Simulation summary

C$_{16}$H$_8$F$_6$O$_2$ [P2$_1$/c] by r²SCAN+rVV10 → average QTAIM atomic volume of C 9.5 Å³, average QTAIM atomic volume of H 5.1 Å³, average QTAIM atomic volume of O 15.2 Å³, average QTAIM atomic volume of F 15.3 Å³
Ag$_2$Mn$_2$AlS$_6$ [C2/m] by r²SCAN → μ_0M_s 0.40 T, spin polarization P at the Fermi energy 100 %
Li$_{15}$(NH)$_7$(NH$_2$) [Pc] by r²SCAN → E(VB) − E(VB−1) 0.00 eV
Cs$_2$Cd$_2$SeS$_2$ [C2/m] by r²SCAN+rVV10 shifted to the HSE06 gap → refractive index at 27° from [001] at a wavelength of 589 nm 2.21, refractive index n$_b$ at 589 nm 2.31, principal refractive index at 589 nm (10° from a) 2.42
RnF4 [P21/c] by r²SCAN+rVV10 → electron band mass 2.50 m0
Pd8Sb2As [C2/m] by r²SCAN → interband ε$_2$ at 0.5 eV 64, interband ε$_2$ at 0.75 eV 51, interband ε$_2$ at 1 eV 34, interband ε$_2$ at 1.25 eV 28, interband ε$_2$ at 1.5 eV 22, interband ε$_2$ at 2 eV 15
Ca2Ni4GeSi3 [P-4m2] by r²SCAN → ΔH$_f$ -0.60 eV/atom
Sc4Ir2CuZn [R-3m] by r²SCAN → atomic volume 17.0 Å³ per atom